Computed values

Crystal; Space group; System; Functional; Remark; Result; experiment
SnZnO2; Pm, no. 6; at 1.5 GPa; rev-vdW-DF2; -; average volume per atom 17.2 Å³/atom; -
MgPt2In3; R3m, no. 160; -; PET-OMat-S (machine-learned potential); -; "polycrystalline shear modulus in the Voigt-Reuss-Hill approximation 20.01 GPa; VRH Young's modulus 55.62 GPa; elastic stiffness coefficient c11 111.9 GPa; elastic stiffness coefficient c12 70.71 GPa; elastic stiffness coefficient c13 70.15 GPa; elastic stiffness coefficient c33 111.0 GPa"; -
WReS3Se; -; sheet, +3% uniaxial strain in its plane, at right angles to a shortest lattice vector, other dimensions held; GGA-PBE; doubtful: the cell may not be fully relaxed; "mean NN distance 2.426 Å; vertical distance between the top and bottom atoms 3.245 Å; minimum distance from Se to its nearest neighbors 2.541 Å; maximum first-shell bond length around selenium 2.559 Å"; -
LaC6; P63/mmc; -; MACE-MPA-0 (machine-learned potential); -; average volume per atom 10.8 Å³/atom; -
ZrSnS4; -; sheet, +2% uniaxial strain in its plane, at right angles to a shortest lattice vector, other dimensions held; GGA-PBE; without LO-TO splitting; highest phonon wavenumber at q = 0 (without LO–TO splitting) 330 1/cm; -
MnCoSi; P6_3/mmc, no. 194; -; GGA-PBEsol; -; "ρ_calc 7.157 g/cc; mean NN distance 2.333 Å; a-axis lattice constant 3.930 Å; cell parameter along the c axis 4.925 Å; average nearest-neighbor distance at the 11-coordinate Si site 2.475 Å"; a = 4.03, c = 5.29 Å (hexagonal Ni2In type, 1273 K)
CuZn2O3; Cm, no. 8; -; vdW-DF-C09; doubtful; average volume per atom 11.7 Å³/atom; -
bcc Al; -; -; optB88-vdW; -; "DOS near EF (about ±0.2 eV) 0.428 states/eV per atom; Fermi-surface average of vF 16.98 10⁵ m/s; ΔE vs. HCP 61.38 meV/atom"; -
InCu7O4; P2/m, no. 10; +1% uniaxial strain along [001]; GGA-PBEsol; -; "maximum first-shell bond length around copper 1.867 Å; average transverse strain -0.559 %"; -
CdPbSSe; R3m, no. 160; -1% biaxial strain in the (10-10) plane; rev-vdW-DF2; -; average volume per atom 25.2 Å³/atom; -
MnSeO4; Cmcm, no. 63; -; rev-vdW-DF2; -; calculated E_gap 0.00 eV; -
In2PN; P3m1, no. 156; at 2 GPa; PET-OMAD-S+D3(BJ) (machine-learned potential); -; average volume per atom 19.3 Å³/atom; -
In3AlP4; Cm, no. 8; -2.4% uniaxial strain along [001], other dimensions held; vdW-DF-cx; -; "E(ε) − E(0) 5.410 meV/atom; uniaxial stress (tension positive) -2.964 GPa"; -
Ga5AlAs6; Cm, no. 8; -1% biaxial strain in the (001) plane; HSE06@PBE; -; calculated minimum direct band gap 1.397 eV; -
LiAg3Al4O8; C2, no. 5; -; HSEsol; -; calculated E_gap 2.75 eV; -
PdNiSi2; P2_1, no. 4; +0.5% biaxial strain in the (010) plane; GGA-PBE; -; calculated E_gap 0.00 eV; -
Pd3Ag3Sn2; Pmm2, no. 25; -; GGA-PBE; -; DOS near EF (about ±0.2 eV) 0.425 states/eV per atom; -
La4Y2O9; R3, no. 146; -1% biaxial strain in the (0001) plane; GGA-PBEsol; -; lowest optical phonon frequency at Γ (imaginary shown as negative) 89.83 1/cm; -
CdHg5Te6; C2, no. 5; -; DFT-LDA; -; compression modulus 35 GPa; -
Tl2BiSbSe4; C2/m, no. 12; +1% biaxial strain in the (010) plane; r²SCAN; doubtful: the gap is so narrow that the bands may be crossed or inverted; calculated minimum direct band gap 0.059 eV; -
PdNi7; P2/m, no. 10; -; MEAM (force field); without LO-TO splitting; highest phonon wavenumber at q = 0 (without LO–TO splitting) 312 1/cm; -
HfZrO4; Pc; -2% uniaxial strain along [010]; DFT-LDA; -; average volume per atom 10.8 Å³/atom; -
Fe3CoPd4Ni4; Pmm2, no. 25; -1.6% biaxial strain in the (001) plane; MACE-MPA-0 (machine-learned potential); -; "E(ε) − E(0) 5.520 meV/atom; average in-plane stress (σxx + σyy)/2 (tensile > 0) -4.454 GPa"; -
cubic BaTiO3; Pm-3m; started as Pmmm; GGA-PBE; -; energy relative to the P4mm phase 11.62 meV/atom; -